Simulation summary

With RPBE on r2SCAN geometries, we obtain for Zn on Re's site in Re in P63/mmc (remark: not checked against measurements) an E_sol(Zn) vs. bulk Zn of 0.81 eV. Calculations on the etch step (*Ge)2(*SiH)Ge• + C2F6(g) → (*Ge)2(*SiH)GeF + CF3(CF2)(g) (the dangling bond taking F from C2F6) on (2×1)-reconstructed Si0.5Ge0.5(100) surface with each dimer atom terminated by one hydrogen atom (simulation box with 1.22 nm² in-plane area) with r2SCAN+rVV10 (remark: not checked against measurements; one random arrangement of the alloy) yield a ΔE_ads prior to reaction (< 0 when bound) of -0.24 eV, a ΔE (separated reactants → separated products) of 0.47 eV, a reaction energy ΔEr (free reactants to adsorbed products, desorption excluded) of 0.18 eV and an E_des of the gaseous product of 0.29 eV. Calculations on H-saturated 4H-SiC(000-1) (one H on each topmost C) after 3.1 HCl/nm² of adsorption (periodic surface cell, 0.98 nm² in area) with RPBE//r2SCAN+rVV10 (remark: a rebuilt layer, which a real surface needn't reach; on the hexagonally stacked one of this polytype's two terraces; r2SCAN+rVV10 missed its lab check on level shifts) yield a shift of the vacuum level from the unmodified surface, relative to the potential deep in the slab of 0.88 eV. With DFT-r2SCAN, we obtain for an O atom (bonded to 2 Ga and 1 Zn; 2.60 Å from the defect) at interstitial H (charge -1; as H on metal; nearest metals Ga at 1.6 Å, Ga at 2.3 Å, Ga at 2.5 Å, Ga at 2.7 Å and Ga at 3.0 Å) in a-In–Ga–Zn–O with cation ratio In:Ga:Zn = 2:3:1 (remark: not checked against measurements; a learned potential made the glass; usually not the lowest form at this charge; without the cell's charged background, about 0.2 eV higher per unit of positive charge; with the core hole its sign may differ) an O 1s XPS binding energy shift (initial-state approximation) referenced to the mean of all O sites in the defect-free film of -0.01 eV and an O 1s BE shift (initial state only, same atom, defective minus pristine) of -0.02 eV. Calculations on an O atom (neighbours Ga at 1.85 Å (which has 5 O), Ga at 1.98 Å (5 O), In at 2.23 Å (6 O)) in a-In-Ga-O (cation ratio In:Ga = 1:2) (defect-free, melt-quenched sample 7, broadened by 1 eV, energy scale aligned to the experimental peak of ZnO) with r2SCAN with half a core hole (remark: such values missed their lab check; a learned potential made the glass) yield an O K-edge XANES onset energy at σ = 0.25 Mb of 531.81 eV, an O K-edge XAS centroid (528–548 eV) of 539.09 eV, an O K-edge XAS peak position (1st of 5 peaks) of 533.8 eV, a position of the 2nd of 5 oxygen K-edge absorption peaks of 535.9 eV, a hν at O K-edge XAS peak 3 of 5 of 538.9 eV and an energy of the 4th of 5 peaks in the oxygen K-edge X-ray absorption spectrum of 542.2 eV. Calculations on polar orthorhombic (Pca21) Hf0.5Zr0.5O2 with Sc on 9.38% of the cation sites and V on 9.38% of the cation sites (stress-free, one quasi-random Hf13Zr13Sc3V3O64 cell, single domain, axis 1 the long one and 3 along the polarization as counted from fluorite) with DFT-r2SCAN (remark: not checked against measurements; functionals disagree widely) yield a piezoelectric tensor component e33 of -0.80 C/m2. With DFT-r2SCAN, we obtain for the Ta–C complex (Ta_Hf–C_O) in polar orthorhombic HfO2 in Pca2_1, #29 (charge -3, at a 4-fold site of O, C1 symmetry, local vibrational mode: the only one, mainly a stretch of Ta-C) (remark: its lab check passed, but had no case like this) a ¹²C→¹³C isotope shift of the harmonic frequency for the defect's C atom of -28.4 cm-1. Calculations on Si3H8 adsorbed at Ni/Si-terminated NiSi(111) with 1.9 nm⁻² of pre-adsorbed Me-amd (1.54 nm² cell, Me-amd: N,N'-dimethylacetamidinate) with rev-vdW-DF2 (remark: this method missed its lab check on clean surfaces; the layer rearranges into a higher form than its reference, and a lower one may exist; an adsorbed state may be short-lived; it may split as it lands; the search may have missed a lower arrangement of the layer; the clean surface's cell may differ in width) yield a change in adsorption energy relative to the clean surface (positive = weaker binding) of 0.11 eV. With rev-vdW-DF2//r2SCAN+rVV10, we obtain for the reaction 1/2 F2(g) → F(surface) on initially bare ZrN(100), after adsorbing 14.3 F per nm² (0.84 nm² cell) (remark: not checked against measurements; a rebuilt layer, which a real surface needn't reach; the slab may be too thin) an avg. reaction energy, zero to current coverage of -4.38 eV and a ΔEr averaged over the coverage interval starting at 9.5 nm⁻² and ending at this coverage of -3.96 eV. With DFT-HSE06, we obtain for vanadium at a substitutional site in cubic diamond (C) (total spin moment of 0 μB in the +1 charge state and 1 μB in the 0 charge state) a mass-weighted structural difference ΔQ = (Σ mi ΔR_i²)^½ between charge states +1 and 0 of 4.00 amu^½ Å and a largest atomic displacement between the +1 and 0 charge states of 0.52 Å. Calculations on SiCl2OCH3 adsorbed on Si-terminated ZrSi2(021) (axes c < a < b) with RPBE//rev-vdW-DF2 (remark: the same calculation in rev-vdW-DF2 missed its lab check) yield a ΔEf (references: CH4(g), H2O(g), SiH4(g), HCl(g), H2(g)) of -1.31 eV. With rev-vdW-DF2, we obtain for the reaction Ir(EtCp)(CO)2* → Ir(EtCp)(CO)* + CO* on Ir(111) precovered with 1.9 (EtCp) per nm² (slab area 1.61 × 10⁻¹⁴ cm² per cell) (remark: this method missed its lab check on clean surfaces' barriers; it binds differently on the clean surface) a transition-state energy relative to that on the clean surface, both referenced to the gas phase of 0.79 eV.